Calculated properties

- Ge, point defect Ir(Ge), uncharged, spin moment 1 μB per defect, 1e20 defects per cm³: PBEsol (partly with r²SCAN force constants) + T-matrix and Boltzmann transport (remark: the same calculation in r2SCAN missed its lab check; leaves out scattering by the defect's spin or reorientation; from a small supercell, whose images affect the defect strongly; the host's gap nearly or wholly closes in this functional; sensitive to a small gap between the defect's levels) lattice thermal conductivity κL at 200 K 35.3 W/(m·K), lattice thermal conductivity κL at 400 K 20.6 W/(m·K), lattice thermal conductivity κL at 600 K 14.5 W/(m·K)
- (Be, Si)-codoped w-AlN with Be on 16.7% and Si on 16.7% of cation sites, cell relaxed to zero stress, single Al32Be8Si8N48 SQS, all units switched together via the layered hexagonal phase: GGA-PBEsol (remark: the same calculation in r2SCAN+rVV10 missed its lab check; real films switch at far lower fields) intrinsic Ec from the steepest slope of the path (forward) 31.3 MV/cm, intrinsic coercive field from the maximum slope of the switching path, backward 31.6 MV/cm
- Ru54W36C10 with an amorphous structure, melt-quench model: LDA on PBEsol geometries (remark: a learned potential made the glass) electronic density of states at the Fermi energy 0.77 states/(eV atom)
- amorphous indium-zinc oxide (1:1 In:Zn), O atom (bonded to 2 In and 2 Zn; 2.74 Å from the defect) at an O vacancy with one H 2.2 Å away (charge -1; as H on metal; the missing O was bonded to 2 In and 1 Zn; the metals nearest to the vacant site are In at 1.6 Å, In at 1.8 Å, Zn at 2.3 Å, In at 3.2 Å and In at 3.3 Å): LAK on r²SCAN geometries (remark: such values missed their lab check; a learned potential made the glass; the structure isn't a minimum in HSE06; it may ionize in a larger cell; metals trap two of the electrons, and in HSE06 such forms are almost never as stable as charge +1) ¹⁷O quadrupolar coupling constant C_Q 1.38 MHz
- ZrCl4/GaAs(100)(2×2) with As–S dimer termination, coverage 0.78 × 10¹⁴ cm⁻², molecular state: r²SCAN+rVV10 shortest bond length between an Zr atom of the adsorbate and an S atom of the surface 2.95 Å, largest change in Zr-Cl bond length on adsorption 0.052 Å
- Hf0.25Zr0.75O2:Ba (3.12 cat%) in the monoclinic P21/c phase with compensating V_O on 1.56% of sites, fully relaxed Zr24Hf7BaO63 supercell, one special quasi-random structure: LDA (remark: not checked against measurements) mean high-frequency relative permittivity 5.21
- Se-for-N substitution at an N dangling-bond site back-bonded to two Si, near the Si2N2O/Si(001) interface, within non-crystalline Si2N2O, 0.4 Å from interface no. 1: r²SCAN (remark: one site in one model; shallow levels aren't counted) stable charge state throughout the Si band gap 0.00 e
- Ga1 N1, Li(Ga)–In(Ga), charge -1, spin 1/2, about Cs symmetry, nucleus: In with 4 N at 2.08 to 2.13 Å, part of the defect, 5.05 Å from the atom with the most spin: HSE06 (remark: the isotropic part lacks core polarization) Fermi contact hyperfine parameter a of ¹¹⁵In -9.86 MHz, axial component of the ¹¹⁵In hyperfine tensor, (A∥ − a_iso)/2 3.04 MHz
- a regular As-As bond with added F near the interface of Al2O3 on As-terminated GaAs(001), 1.0 Å into the GaAs from interface 1, the upper As-terminated (001) face of GaAs against Al2O3: TASK (remark: one site in one model; one charge is only metastable; the passivant doesn't stay bonded at the defect; the defect moves or rebonds away from this site; includes a wider rearrangement of the stack; the same calculation in HSE06 missed its lab check) trap energy ET − EV for the 0/-1 transition, with respect to the GaAs valence band -0.21 eV
- bare (111)-oriented aluminum surface, Si atom (bonded to 4 O) of intact adsorbed Si(OEt)4, adsorbed at an areal density of 0.91/nm²: r²SCAN on r²SCAN+rVV10 geometries Bader atomic charge q(Si) in the electronic ground state 3.18 e
- Pt(111)/Pca2_1-Hf0.5Zr0.5O2(111)/Pt(111) junction in short circuit, 6 cation planes thick, ordered alloy, fcc Pt strained to fit the film, abrupt single-domain model, polarization counted from cubic fluorite, with La in place of all the outermost cations and 1/2 O removed for each outermost cation at its top interface, polarized toward the top interface: PBEsol on r²SCAN+rVV10 geometries (remark: the same calculation in HSE06 missed its lab check; an electrode reconstructed) n-type Schottky barrier with polarisation pointing away from the interface 2.14 eV, electron SBH at the interface on the head side of the polarization vector 2.66 eV, hole SBH at the interface on the tail side of the polarization vector 1.84 eV, EF − EV at the interface that the polarisation points towards 1.32 eV
- rutile TiO2, point defect Co(Ti), charge +2, spin 3/2, about Cs symmetry, nucleus: O with 3 Ti at 1.91 to 2.01 Å, 4.36 Å from the atom with the most spin, mean of 2 alike: r²SCAN on HSE06 geometries (remark: a lower, rearranged state exists; in a test radical the isotropic part was over 25% off the all-electron value) Fermi contact hyperfine coupling a_iso of ¹⁷O -1.35 MHz, anisotropic part b of the ¹⁷O hyperfine interaction (A∥ = a_iso + 2b) -1.21 MHz
- amorphous indium-gallium oxide (1:2 In:Ga), In atom (neighbours O at 2.10, 2.12, 2.15 and 2.34 Å; H at 1.83 Å; nearest metal Ga at 3.02 Å; 1.83 Å from the defect) at an O vacancy with one H 2.4 Å away (charge 0; as H on metal; the missing O was bonded to 2 In and 1 Ga; the metals nearest to the vacant site are Ga at 1.7 Å, In at 2.0 Å, In at 2.6 Å, In at 3.1 Å and Ga at 3.5 Å): HSE06 on r²SCAN geometries (remark: not checked against measurements; a learned potential made the glass; this method's Ga and In couplings were 30 to 70% too small in two measured radicals; the isotropic part lacks core polarization; this form is never the stable one in HSE06) A_iso(¹¹⁵In) 98.0 MHz, smallest-magnitude eigenvalue of the In-115 hyperfine matrix 88.0 MHz, ¹¹⁵In HFCC (intermediate-magnitude principal component) 89.0 MHz, ¹¹⁵In hyperfine coupling tensor principal component (largest in magnitude) 118 MHz
- an antiparallel bilayer of MgBr2 on ZrSe2 in AbC AcB stacking, sites lettered from the bottom, anions in capitals, strained to a common lattice: LDA (remark: not checked against measurements) interlayer gap Δz between the interfacial atomic planes 3.030 Å, out-of-plane potential difference (top minus bottom, in vacuum) 185.9 mV, rigid-layer shear mode frequency 16.6 cm-1, layer-breathing mode (LBM) frequency for rigid layers 33.4 cm-1
- 2H-MoSe2 (P6_3/mmc), point defect Gd(Mo): r²SCAN+rVV10 with HSE06 band edges (remark: the carriers may be the host's own; this method missed its lab check; 4f levels left out) (0/1-) charge transition level above the VBM 0.34 eV, (0/1-) charge transition level below the CBM 1.05 eV, (1-/2-) charge transition level above the VBM 0.76 eV, (1-/2-) charge transition level below the CBM 0.64 eV
- Mg1 O1, Na(Mg)–Na(Mg), charge 0, spin 1, about D2h symmetry, nucleus: Mg with 6 O at 2.07 to 2.20 Å, 4.5 Å from the atom with the most spin, mean of 4 alike: r²SCAN on HSE06 geometries (remark: HSE06, which gave the structure, may spread the hole too far) CQ(²⁵Mg) 3.28 MHz, net unpaired spin inside the atomic Voronoi polyhedron 0.001 electrons